{"formula": "NbO₄V", "sg": "Cmmm", "case": "alternating spin-up and spin-down (001) planes", "xc": "DFT (r2SCAN)", "net magnetic moment μ [μ_B/atom]": 0.00}
{"formula": "Mn₂Os₅Si₄", "sg": "Pbam", "xc": "DFT (PBE)", "volume [Å^3/atom]": 13.9}
{"formula": "GeSi5", "sg": "P3m1", "case": "+2.25% biaxial strain in the (0001) plane", "xc": "DFT (PBEsol)", "remark": "without LO-TO splitting", "highest Γ-point phonon frequency [1/cm]": 486}
{"formula": "Ca₂F₆Sr", "sg": "I4/mmm", "xc": "r2SCAN+D3(BJ)", "computed band gap [eV]": 7.77}
{"formula": "C₃Ge₃Si₂", "sg": "Pm", "xc": "GFN1-xTB (tight binding)", "volume [Å^3/atom]": 14.8}
{"formula": "MgPbSeTe", "sg": "P3m1", "xc": "PW91", "effective mass of electrons [m_e]": 0.38}
{"formula": "FeMnNi₃Pt₃", "sg": "P-4m2", "case": "(001) plane strained biaxially by +3%, remaining dimensions unchanged", "xc": "MACE-MPA-0 (machine-learned potential)", "ΔE vs. the undeformed cell [meV per atom]": 31.70, "average in-plane stress (tensile positive) [GPa]": 11.72}
{"formula": "AuCu₂Ti", "sg": "P4/mmm", "xc": "DFT (PBE)", "net magnetic moment μ [μ_B/atom]": 0.13}